Simulation summary

crystal  symmetry  case  theory  remark  defect formation enthalpy with the Fermi energy at midgap [eV]
rhombohedral Ba7Zr(BO3)6  R-3, no. 148  Be on the B site, growth conditions giving the lowest defect formation energy  r²SCAN with HSE06 band edges  -  0.45
tetragonal HgBeTe2  I-42d, no. 122  I on the Te site, growth conditions giving the lowest defect formation energy  r²SCAN+rVV10 with HSE06 band edges  -  1.19
Sr2In2O5  C2/m  N on O's site, site 4i at 0.35 0 0.08, in the growth that favours it most  r²SCAN with HSE06 band edges  -  2.63
cubic Zn4TeSe3  P-43m, no. 215  Li on the Zn site, growth conditions giving the lowest defect formation energy  r²SCAN+rVV10 with HSE06 band edges  further charges may be stable  0.19
chalcopyrite copper gallium telluride  I-42d, no. 122  vacancy on the Ga sublattice, growth conditions giving the lowest defect formation energy  r²SCAN+rVV10 with HSE06 band edges  further charges may be stable  0.70
Ba3MgTa2O9  P-3m1  N on O's site, site 3e at 0.5 0 0, in the growth that favours it most  r²SCAN with HSE06 band edges  -  1.31
cubic scandium nitride  -  Ho on the Sc site, growth conditions giving the lowest defect formation energy  r²SCAN with HSE06 band edges  -  0.53
MgCuAs  P4/nmm  Se on As's site, in the growth that favours it most  r²SCAN with HSE06 band edges  further charges may be stable  1.42
hexagonal BaAgAs  P6_3/mmc, no. 194  La on the Ba site, growth conditions giving the lowest defect formation energy  r²SCAN+rVV10 with HSE06 band edges  -  0.93
tetragonal Cu2MgSiS4  I-42m, no. 121  H in an interstitial position, growth conditions giving the lowest defect formation energy  r²SCAN with HSE06 band edges  -  1.90
CsTbZnSe3  Cmcm  F on Se's site, site 8f at 0 0.38 0.56, in the growth that favours it most  r²SCAN+rVV10 with HSE06 band edges  -  1.16
Li3SbO4  P2/c  Mg on Li's site, site 2e at 0 0.07 0.25, in the growth that favours it most  r²SCAN with HSE06 band edges  -  -0.32
WO3  P21/c  F on O's site, site 4e at 0.04 0.54 0.28, in the growth that favours it most  r²SCAN with HSE06 band edges  -  -1.39
tetragonal Al2BiSb  I-42d, no. 122  O on the Bi site, growth conditions giving the lowest defect formation energy  r²SCAN+rVV10 with HSE06 band edges  -  3.17
monoclinic Hg2(AsO4)F  C2/c, no. 15  native O interstitial, in equilibrium with the host's decomposition products  r²SCAN with HSE06 band edges  -  2.42
monoclinic lanthanum disilicate  C2/m, no. 12  vacancy on the O sublattice, 2c site (0, 0, 0.5), most favorable growth conditions for this defect  r²SCAN with HSE06 band edges  further charges may be stable  -0.67